| compound | case | functional | remark | isotropic ⁶⁷Zn hyperfine coupling constant [MHz] | smallest-magnitude principal value of the ⁶⁷Zn hyperfine tensor [MHz] | ⁶⁷Zn hyperfine coupling Ayy (intermediate-magnitude principal value) [MHz] | ⁶⁷Zn hyperfine principal value (largest in magnitude) [MHz] |
|---|---|---|---|---|---|---|---|
| amorphous InGaZnO4 (cooled at 270 K/ps) | Zn atom (neighbours O at 1.80, 1.92 and 2.01 Å; nearest metal Ga at 3.08 Å; 2.19 Å from the defect) at an O vacancy with one H 3.7 Å away (charge 0; as H on metal; the missing O was bonded to 2 In and 1 Ga; the metals nearest to the vacant site are In at 2.0 Å, Zn at 2.2 Å, Zn at 2.6 Å, Zn at 2.7 Å and Ga at 2.9 Å) | HSE06 on r²SCAN geometries | not checked against measurements; a learned potential made the glass; it may ionize in a larger cell; the isotropic part lacks core polarization | -0.7 | -1.5 | 2.4 | -3.2 |
| amorphous InGaZnO_x (In/Ga/Zn molar ratio 1/3/6) | Zn atom (neighbours O at 1.95, 1.97, 2.08 and 2.11 Å; nearest metal Zn at 2.77 Å; 2.52 Å from the defect) at an O vacancy holding one H (charge 0; as H on metal; the missing O was bonded to 1 Ga and 3 Zn; nearest metals Zn at 1.5 Å, Ga at 2.0 Å, Zn at 2.5 Å, Ga at 3.1 Å and Zn at 3.1 Å) | HSE06 on r²SCAN geometries | not checked against measurements; a learned potential made the glass; the isotropic part lacks core polarization; this form is never the stable one in HSE06 | 9.0 | 7.8 | 8.0 | 11.1 |